First-principles data

formula & symmetry & experimental value & theory & remark & result \\
\hline
cubic iron monosilicide (110) on orthorhombic magnesium heptaboride (011) & - & - & r2SCAN+rVV10 & - & work of separation per unit area 3.21 J/m2; minimum distance across the interface d$_{min}$ 1.95 Å; interfacial dipole shift 0.259 eV \\
antimony telluride/bismuth oxybromide bilayer & - & - & r2SCAN+rVV10 with HSE06 band edges & - & ΔE$_c$ (Sb$_2$Te$_3$ relative to BiOBr) 0.390 eV \\
cubic aluminum phosphide (110) on orthorhombic AlInN$_2$(100) [wurtzite (11-20)] & - & - & r2SCAN+rVV10 & - & work of separation per unit area 1.74 J/m2; minimum distance across the interface d$_{min}$ 1.81 Å; interfacial dipole shift 1.48 eV \\
cubic copper niobium selenide (110)/cubic silicon(100), fit 3 & - & - & r2SCAN+rVV10 with HSE06 band edges & - & ΔE$_v$ (Cu$_3$NbSe$_4$ relative to Si) -0.791 eV; ΔE$_c$ (Cu$_3$NbSe$_4$ relative to Si) 0.242 eV \\
Fm-3m Pt(100) on Pm-3m LaZn(100) & - & - & r2SCAN+rVV10 & - & work of separation per unit area 4.82 J/m2; minimum distance across the interface d$_{min}$ 2.44 Å; contact potential V$_c$ 1.72 eV \\
P63/mmc MoS2(0001) on F-43m GaP(110) & - & - & r2SCAN+rVV10 & - & work of separation per unit area 0.271 J/m2; minimum distance across the interface d$_{min}$ 3.38 Å; interfacial dipole shift 0.0678 eV \\
iron(110)/strontium molybdate (001) (scheelite structure) & - & - & r2SCAN+rVV10 with HSE06 band edges & - & n-SBH 0.809 eV \\
2L-CuTe$_2$Br & - & - & r2SCAN+rVV10 & - & separation energy per unit area 0.323 J/m2; interfacial shear stiffness 21.1 GPa/nm; interlayer gap measured between outermost atom centers 2.54 Å \\
Fm-3m Ir(100) on I4/mmm Y2BiO2(001) & - & - & r2SCAN+rVV10 & - & work of separation per unit area 4.16 J/m2; minimum distance across the interface d$_{min}$ 3.17 Å; contact potential V$_c$ 1.65 eV \\
cadmium diphosphide (CdP$_2$) & Pna2$_1$, #33 & density = 4.19 g/cm³ (α, single crystal, directly measured density) & r2SCAN+rVV10 & - & mass per unit volume 4.18 g/cc; ΔE vs. competing phases -29 meV/atom; energy of cohesion 2.98 eV atom⁻¹ \\
MoSeTe/Bi$_2$Te$_2$S bilayer & - & - & r2SCAN+rVV10 with HSE06 band edges & unreliable, as it has next to no gap & ΔE$_c$ (MoSeTe relative to Bi$_2$Te$_2$S) 1.46 eV \\
Ir(001) on BaSO4(001) (baryte structure) & - & - & r2SCAN+rVV10 with HSE06 band edges & - & n-SBH 4.58 eV \\